Simulation summary

3C-GeC, -2.25% biaxial strain in the (110) plane by GGA-PBEsol => lowest optical phonon at the zone centre (negative if imaginary) 673.6 cm⁻¹, mean electronic relative permittivity 7.747, long-wavelength refractive index (mean over directions) 2.783
BiCuF4 in No. 65 by GGA-PBE => lowest optical phonon at the zone centre (negative if imaginary) -70.78 cm⁻¹
SnCo in No. 194 by GGA-PBE => lowest optical phonon at the zone centre (negative if imaginary) 133.7 cm⁻¹
NbHfGeO6 in No. 44 by MACE-MPA-0 (machine-learned potential) => lowest optical phonon at the zone centre (negative if imaginary) -221.0 cm⁻¹
NaKGeF6 in No. 216 by PET-MAD-S 1.6+D3(BJ) (machine-learned potential) => lowest optical phonon at the zone centre (negative if imaginary) 45.41 cm⁻¹
BP in No. 42 by rev-vdW-DF2 => lowest optical phonon at the zone centre (negative if imaginary) 258.4 cm⁻¹
cubic perovskite YAlO3 in Pm-3m by r²SCAN => lowest optical phonon at the zone centre (negative if imaginary) -65.22 cm⁻¹
HfZr3S8 in Pmm2 by SevenNet-l3i5 (machine-learned potential) => lowest optical phonon at the zone centre (negative if imaginary) 45.98 cm⁻¹